First-principles data

HISS run on B2Mo2Ta (P4/mbm) finished: average DOS within approximately ±0.2 eV of the Fermi level = 0.344 states/eV per atom
HSE06 hybrid DFT run on TiAg5 (P4/mmm) finished: average DOS within approximately ±0.2 eV of the Fermi level = 0.348 states/eV per atom, spin polarisation of the electronic states near the Fermi level = 9.42 %, maximum local spin moment = 1.189 Bohr magnetons
SCAN+rVV10 run on rhenium triboride (R-3m), biaxial ε∥ = +1.5%, (0001) plane finished: average DOS within approximately ±0.2 eV of the Fermi level = 0.322 states/eV per atom, strain energy = 6.162 meV/atom, average in-plane stress (tensile positive) = 7.322 GPa
HSE03 run on LiPt2 (Fd-3m) (remark: doubtful) finished: average DOS within approximately ±0.2 eV of the Fermi level = 0.300 states/eV per atom
SOGGA11 run on PtNb2S4Se2 (C2/m), +2.4% biaxial strain in the (010) plane, other dimensions held finished: average DOS within approximately ±0.2 eV of the Fermi level = 0.182 states/eV per atom
DFT (PBEsol) run on CuSc2 (I4/mmm) finished: average DOS within approximately ±0.2 eV of the Fermi level = 1.536 states/eV per atom, mean magnitude of the group velocity on the Fermi surface = 1.957 10⁵ m/s, G_VRH = 35.06 GPa, VRH Young's modulus = 90.84 GPa, elastic constant C11 = 110.8 GPa, elastic constant C12 = 57.83 GPa
OFR2 run on Al4CuNiRh2 (Amm2), at 10 GPa (remark: doubtful: the average over energy may be far from the value at the Fermi level itself, and can even change the other way) finished: average DOS within approximately ±0.2 eV of the Fermi level = 0.366 states/eV per atom
HISS run on Mn4AuC2As (P-6m2) (remark: doubtful) finished: average DOS within approximately ±0.2 eV of the Fermi level = 0.322 states/eV per atom
r2SCAN meta-GGA run on C2Fe2Sm (I4/mmm), biaxial ε∥ = -1.5%, (100) plane finished: average DOS within approximately ±0.2 eV of the Fermi level = 0.937 states/eV per atom, spin polarisation of the electronic states near the Fermi level = 66.22 %, maximum local spin moment = 5.279 Bohr magnetons
HSE06 hybrid DFT run on Ba2TaO4 (I4/mmm), +1.6% uniaxial strain along [001] finished: average DOS within approximately ±0.2 eV of the Fermi level = 0.260 states/eV per atom, strain energy = 2.028 meV/atom, uniaxial stress σ (positive in tension) = 2.597 GPa
DFT-LDA run on NiCu3Al (I4mm), at 2.5 GPa finished: average DOS within approximately ±0.2 eV of the Fermi level = 0.425 states/eV per atom
DFT-LDA run on CaMgAl4 (F-43m) finished: average DOS within approximately ±0.2 eV of the Fermi level = 0.440 states/eV per atom
r2SCAN meta-GGA run on Re5Si (Cmmm), in the unit cell of Re5Ga finished: average DOS within approximately ±0.2 eV of the Fermi level = 0.977 states/eV per atom
DFT-LDA run on AlC2Hf5 (P-6m2) finished: average DOS within approximately ±0.2 eV of the Fermi level = 0.392 states/eV per atom
DFT (PBEsol) run on LaMnAl6 (P4/mmm), on the lattice of SrMnAl6 finished: average DOS within approximately ±0.2 eV of the Fermi level = 0.489 states/eV per atom, spin polarisation of the electronic states near the Fermi level = -28.52 %, maximum local spin moment = 2.349 Bohr magnetons, MCA energy (positive for easy-axis anisotropy) = -0.037 meV/atom, MAE per unit volume (positive for easy-axis anisotropy) = -0.308 MJ/m³, orbital magnetic moment of the most magnetic element = 0.027 Bohr magnetons
HSE12s run on MnPPd (P-62m) (remark: not the ground state) finished: average DOS within approximately ±0.2 eV of the Fermi level = 0.254 states/eV per atom, spin polarisation of the electronic states near the Fermi level = 62.45 %, maximum local spin moment = 4.484 Bohr magnetons